First-principles data

Ni2AuGa (space group Cmmm)
functional: GGA-PBEsol
calculated energy band gap: 0.0 eV

W3Ta8Mo (space group Immm), at 8 GPa
functional: EAM (force field)
remark: without LO-TO splitting
highest Γ-point phonon frequency: 220 cm⁻¹

Y4AsN3 (space group Pm-3m)
functional: HSE12
remark: doubtful: the cell and its end members may not have kept one structure
YN–YAs mixing energy (Fm-3m endmembers as reference): 446.7 meV/atom

B19 PtV, uniaxially strained by -0.8% along [010]
functional: HSE
electronic DOS in a window of about ±0.2 eV centered on the Fermi energy: 0.740 states/eV per atom
⟨vF⟩: 4.230 10⁵ m/s
elastic strain energy: 1.465 meV/atom
uniaxial stress (tension positive): -4.136 GPa